1. YAuO2 (10-10) [R-3m], 10.2 Å film: r2SCAN+D3(BJ) γ_surf 2.08 J/m²
2. Co2Pt5Ni3 (100) [C2/m], 16.3 Å film: EAM (force field) γ_surf 2.72 J/m²
3. Ti5Pt4Pd (110) [P4/mmm], 7.9 Å film: r2SCAN+D3(BJ)-ATM+SOC (remark: doubtful: it includes the strain energy of another functional's geometry) γ_surf 2.39 J/m²
4. Rb4BeP2 [R-3m], (11-20) surface, 11.5 Å film: PBEsol γ_surf 0.29 J/m²
5. TiPdGe [P-6m2], (11-20) surface, 10.6 Å film: PBEsol γ_surf 1.89 J/m²
6. Cu2In2Sb (100) [C2/m], 12.9 Å film: LDA (remark: doubtful: it includes the strain energy of another functional's geometry) γ_surf 0.64 J/m²
7. La4YSn3 [I4/mcm], (101) surface, 13.9 Å film: r2SCAN γ_surf 0.89 J/m²
8. GaAl4N5 [I-4], (100) surface, 7.0 Å film: PBEsol+D3(BJ) (remark: doubtful: it includes the strain energy of another functional's geometry) γ_surf 4.73 J/m²